WC run on NaCl-type CCr, biaxially strained by +1.6% in the (110) plane finished: net spin moment = 0.71 μ_B/atom
LDA run on CdZn2S3 (space group P3m1), +1.6% biaxial strain in the (11-20) plane finished: electron band mass = 0.15 m0
LDA (VWN) run on FeB-type BMn finished: mean density of states in a window of roughly ±0.2 eV centred on E_F = 0.702 states/eV per atom, spin polarization P close to the Fermi level = 34.42 %, maximum local spin moment = 1.758 Bohr magnetons
r2SCAN run on zinc-blende SZn, biaxially strained by +0.5% in the (111) plane finished: strain-induced change in total energy = 0.412 meV/atom, mean in-plane stress (negative in compression) = 0.776 GPa
HSE06 run on rubidium thallium oxide RbTlO (space group R3m, #160) finished: enthalpy of formation = -0.81 eV atom⁻¹
HSE06 run on MgTi (space group Cmme) finished: mean density of states in a window of roughly ±0.2 eV centred on E_F = 0.375 states/eV per atom, Fermi-surface average of v_F = 3.731 10⁵ m/s
PBEsol run on K₂In₂PbSn intermetallic (space group P4mm, #99) (remark: doubtful) finished: mean density of states in a window of roughly ±0.4 eV centred on E_F = 0.256 states/eV per atom
PBEsol run on GePtO4 (space group I41md) finished: hole eff. mass (directional harmonic avg.) = 1.786 m0
r2SCAN run on MgNi3Ag2 (space group P-3m1) finished: mass per unit volume = 8.474 g/cm3, mean nearest-neighbour distance = 2.599 angstrom, unit-cell edge length a = 4.252 angstrom, c lattice constant = 5.207 angstrom, mean first-shell distance ⟨R⟩ for the Ni site = 2.738 angstrom
PBEsol run on yttrium copper aluminum germanide Y₃CuAl₃Ge₂ (space group P-62m, #189) finished: elastic modulus C33 = 169.7 GPa, elastic modulus C44 = 84.62 GPa, Poisson's ratio (Voigt–Reuss–Hill average) = 0.231, longitudinal wave velocity of the polycrystalline aggregate = 5.612 km/s, transverse sound velocity v_t of the polycrystalline aggregate = 3.318 km/s, Debye temperature Θ_D from the average sound velocity = 409.0 K
PET-OMAD-S (machine-learned potential) run on yttrium silver germanide Y₂AgGe (space group Amm2, #38) finished: incompressibility = 75 GPa
r2SCAN run on ordered NaSn₀.₅Ge₀.₅Cl₃ (space group R3, #146), uniaxial [1-100] strain of -0.5% finished: lowest ω_opt(Γ) (< 0 if imaginary) = 41.72 cm-1, average ε_∞ = 2.825, mean long-wavelength refractive index = 1.681